DFT results

W segregated to the Σ3 (112)[1-10] coherent twin STGB in body-centred cubic Mo, Mo-site substitution, solute areal density 2.74 nm⁻²; PBEsol + Landauer transport (remark: the same calculation in r2SCAN missed its lab check on pure metals' clean boundaries; the solute hardly binds there; the solute's site lies off the boundary plane; may not be converged); change in specific resistance relative to the clean grain boundary 0.008 fΩ m²; Sharvin-corrected specific resistance 0.656 fΩ m²; mean electron reflection probability 44.8 %; ballistic Landauer conductance per unit area 0.6835 ×10¹⁵ S/m²